According to GGA-PBEsol, PbZnS2 (P63mc) has a ρ of 5.472 g/cm^3, a nearest-neighbor distance averaged over all atoms of 2.445 Å, a cell parameter a of 3.885 Å, a c of 15.63 Å and an average distance from the Pb site to its 4 nearest neighbors of 2.844 Å.